{"compound": "gaseous BeCl2", "system": "name: beryllium dichloride", "method": "ωB97X-D3(BJ)", "Be-Cl distance (center to ligand) [Å]": 1.803, "Cl-Be-Cl angle [degrees]": 180}